Computed values

With LDA, we obtain for ZrHf₃O₈ in Cmmm (strained +1.8% in shear between [001] and [100]) an electron effective mass of 0.82 m_0.